DFT results

- C at the Σ27 (115)[1-10] symmetric tilt grain boundary in fcc Cu, interstitial site, solute coverage 1.0 atoms/nm²: r²SCAN + Landauer transport (remark: this method missed its lab check on pure metals' clean boundaries; may depend on the cell's size; may not be converged; the boundary changed form in its last relaxation) ΔγGB (specific resistance change from the clean GB) 0.115 fΩ m², specific resistance 0.236 fΩ m², mean electron reflectivity 21.0 %, area-normalized Landauer conductance 0.8914 ×10¹⁵ S/m²
- bcc Mo Σ3(110) twist GB with H solute, interstitial site, solute coverage 1.19 atoms/nm²: PBEsol + Landauer transport (remark: the same calculation in r2SCAN missed its lab check on pure metals' clean boundaries; may not be converged) ΔγGB (specific resistance change from the clean GB) 0.008 fΩ m², specific resistance 0.749 fΩ m², mean electron reflectivity 47.3 %, area-normalized Landauer conductance 0.6311 ×10¹⁵ S/m²
- Cl_Ni at the Σ7 (321)[-111] STGB in CsCl-type NiAl, 1.09 solutes per nm² of boundary: PBEsol + Landauer transport (remark: the same calculation in r2SCAN missed its lab check on pure metals' clean boundaries; may not be converged) ΔγGB (specific resistance change from the clean GB) 0.031 fΩ m², specific resistance 0.740 fΩ m², mean electron reflectivity 43.7 %, area-normalized Landauer conductance 0.5904 ×10¹⁵ S/m²
- Co at the Σ7 (21-30)[0001] symmetric tilt grain boundary in hcp Ru, substitutional at Ru site, 3.28 solute atoms/nm²: PBEsol + Landauer transport (remark: the same calculation in r2SCAN missed its lab check on pure metals' clean boundaries; what a magnetic solute adds depends strongly on the functional; the functionals differ on the solute's moment; may not be converged) ΔγGB (specific resistance change from the clean GB) 0.015 fΩ m², specific resistance 0.595 fΩ m², mean electron reflectivity 46.4 %, area-normalized Landauer conductance 0.7807 ×10¹⁵ S/m²
- S occupying Si sites at the (131) twin plane in C54 TiSi2, 2.74 solute atoms nm⁻², cell setting with a shortest and c longest: LAK + Landauer transport (remark: the same calculation in r2SCAN missed its lab check on pure metals' clean boundaries; may not be converged) ΔγGB (specific resistance change from the clean GB) 0.23 fΩ m², specific resistance 2.14 fΩ m², mean electron reflectivity 57.3 %, area-normalized Landauer conductance 0.2681 ×10¹⁵ S/m²
- Ti substituting for Cu at the (112)[1-10] symmetric tilt grain boundary in θ-CuAl2, 1.21 solute atoms per nm²: PBEsol + Landauer transport (remark: the same calculation in r2SCAN missed its lab check on pure metals' clean boundaries; may include another fault beside the boundary; a lower structure may exist; may not be converged) ΔγGB (specific resistance change from the clean GB) 0.215 fΩ m², specific resistance 0.731 fΩ m², mean electron reflectivity 42.9 %, area-normalized Landauer conductance 0.5869 ×10¹⁵ S/m²
- Cu substituting for Sc at the Σ5 (210)[001] symmetric tilt grain boundary in L12 Al3Sc, 2.68 solute atoms per nm²: LAK + Landauer transport (remark: the same calculation in r2SCAN missed its lab check on pure metals' clean boundaries; may not be converged) ΔγGB (specific resistance change from the clean GB) 0.69 fΩ m², specific resistance 2.25 fΩ m², mean electron reflectivity 56.4 %, area-normalized Landauer conductance 0.2504 ×10¹⁵ S/m²
- P at the Σ5 (001) twist grain boundary in fcc Rh, interstitial, 1.38 solute atoms per nm²: LAK + Landauer transport (remark: the same calculation in r2SCAN missed its lab check on pure metals' clean boundaries; the solute changed the boundary's structure; the functionals differ widely on the added resistance; may not be converged) ΔγGB (specific resistance change from the clean GB) 0.032 fΩ m², specific resistance 0.407 fΩ m², mean electron reflectivity 49.4 %, area-normalized Landauer conductance 1.213 ×10¹⁵ S/m²
- interstitial O at the Σ7 (321)[-111] symmetric tilt grain boundary in CsCl-type RuAl, 1.0 solutes per nm² of boundary: PBEsol + Landauer transport (remark: the same calculation in r2SCAN missed its lab check on pure metals' clean boundaries; may not be converged) ΔγGB (specific resistance change from the clean GB) 0.020 fΩ m², specific resistance 1.08 fΩ m², mean electron reflectivity 59.7 %, area-normalized Landauer conductance 0.5506 ×10¹⁵ S/m²
- Al substituting for Co at the Σ3 (112)[1-10] symmetric tilt grain boundary in fluorite CoSi2, 0.96 solutes per nm² of boundary: PBEsol + Landauer transport (remark: the same calculation in r2SCAN missed its lab check on pure metals' clean boundaries; may not be converged) ΔγGB (specific resistance change from the clean GB) -0.17 fΩ m², specific resistance 1.43 fΩ m², mean electron reflectivity 53.9 %, area-normalized Landauer conductance 0.3768 ×10¹⁵ S/m²
- substitutional P (Ni site) at the (011) twin boundary of NiSi in the MnP structure, 3.01 solutes per nm² of boundary: PBEsol + Landauer transport (remark: the same calculation in r2SCAN missed its lab check on pure metals' clean boundaries; the solute changed the boundary's structure; may not be converged) ΔγGB (specific resistance change from the clean GB) 0.25 fΩ m², specific resistance 2.03 fΩ m², mean electron reflectivity 53.6 %, area-normalized Landauer conductance 0.2641 ×10¹⁵ S/m²
- interstitial N at the (112)[1-10] symmetric tilt grain boundary in C11b MoSi2, 2.44 solutes per nm² of boundary: r²SCAN + Landauer transport (remark: this method missed its lab check on pure metals' clean boundaries; may not be converged; sensitive to the cell, as the crystal has few channels) ΔγGB (specific resistance change from the clean GB) 13.8 fΩ m², specific resistance 28.6 fΩ m², mean electron reflectivity 78.8 %, area-normalized Landauer conductance 0.02753 ×10¹⁵ S/m²